{"compound": "cadmium tin phosphide chalcopyrite", "system": "native Sn interstitial (Snᵢ)", "method": "r²SCAN+rVV10 with HSE06 band edges", "remark": "further charges may be stable", "zero phonon line (hole capture at charge +1) [eV]": 0.83, "relaxation energy (hole capture at charge +1) [eV]": 0.65}
{"compound": "WMo₂O₈", "space_group": "P-3m1, no. 164", "method": "r²SCAN+rVV10", "energy of formation [eV per atom]": -2.1}
{"compound": "CaMg₂Ga", "space_group": "Cmcm, no. 63", "system": "(100) facet, top layer CaMg₂Ga, then CaMg₂Ga", "method": "DFT (r2SCAN)", "work function [eV]": 3.5}
{"compound": "hexagonal Al₄SiC₄", "system": "Ti dopant on an Al site (Ti_{Al}), Wyckoff 2b, x = 1/3, y = 2/3, z = 0.08, at the chemical potential limit most favourable to the defect", "method": "r²SCAN with HSE06 band edges", "remark": "further charges may be stable", "formation energy with Fermi level in mid gap [eV]": 0.98}
{"compound": "beta-silicon nitride", "system": "C–C defect pair (C_{Si}–C_{Si})", "method": "hybrid DFT (HSE06)", "remark": "C_Si–C_Si(-4) may not be converged", "net spin moment (charge -4) [μB]": 0}
{"compound": "3C-gallium(III) phosphide", "system": "Te–Zn defect pair (Te_{P}–Zn_{Ga})", "method": "DFT (r2SCAN)", "lowest energy found relative to the nearest pair (charge 0, 4.52 Å apart) [eV]": 0.23}
{"compound": "C₉H₁₆DyNaO₉", "space_group": "P-1, no. 2", "method": "r²SCAN+rVV10", "remark": "4f levels left out", "layer electron affinity [eV]": 1.12, "layer thickness between outermost nuclei [Å]": 9.11, "layer spacing in the crystal [Å]": 8.29, "shortest contact between layers [Å]": 2.16}
{"compound": "RuMo₂Se₄", "space_group": "P-1, no. 2", "system": "Sb dopant on a Se site (Sb_{Se}), 2i site, fractional coordinates 0.12, 0.28, 0.88, growth regime where this defect forms most readily", "method": "r²SCAN with HSE06 band edges", "formation energy with Fermi level at valence band top (charge 0) [eV]": 1.11, "formation energy with Fermi level at valence band top (charge -1) [eV]": 1.37}
{"compound": "indium(III) bromide", "space_group": "R-3, no. 148", "system": "Zn dopant on an In site (Zn_{In})", "method": "r²SCAN+rVV10 with HSE06 band edges", "zero phonon line (electron capture at charge 0) [eV]": 2.88, "relaxation energy (electron capture at charge 0) [eV]": 1.13, "mean phonon energy (electron capture at charge 0) [meV]": 18, "lower bound on the Huang Rhys factor (electron capture at charge 0)": 64.0, "classical barrier to nonradiative capture (electron capture at charge 0) [eV]": 0.67, "emission peak if radiative (electron capture at charge 0) [eV]": 1.75}
{"compound": "GaVO2", "space_group": "R-3m", "system": "(01-12) surface, ending in O over GaV", "method": "DFT (r2SCAN)", "work function [eV]": 3.9}
{"compound": "PdGa₅", "space_group": "I4/mcm, no. 140", "system": "(001) facet, top layer Ga, then 2 Ga and, on the other side, top layer 2 Ga, then Pd", "method": "DFT (r2SCAN)", "mean surface energy [J/m²]": 0.83, "mean tensile surface stress averaged over directions [N/m]": 1.3}
{"compound": "Ba₂MgB₆O₁₂", "space_group": "R-3, no. 148", "system": "neutral O monovacancy (V_{O}), 18f site at (0.05, 0.22, 0.41), O-rich conditions", "method": "DFT (r2SCAN)", "unrelaxed formation energy [eV]": 6.96, "change of net moment [μB]": 0.0}